Computed values

Formula, Case, Method, Remark, "log10(k1/s⁻¹), forward step, T = 200 °C", "log10(k1/s⁻¹), forward step, T = 300 °C", "log10(k1/s⁻¹), forward step, T = 400 °C"
reaction Rh(C2H4)2(Cp)* → Rh(cyclo[CCHCHCHCH])(C2H4)2* + H* on Rh(211) precovered with 7.3 CO per nm², 1.78 nm² cell, harmonic transition-state theory on r2SCAN+rVV10//rev-vdW-DF2, "the same calculation in rev-vdW-DF2 missed its lab check on clean surfaces' barriers; an adsorbate's ring lies on the surface, and has nearly left its metal; an adsorbed state may be short-lived; the slab's lower magnetic state isn't used; may be too fast, as any rise to the separated fragments isn't counted", 9.5, 10.2, 10.7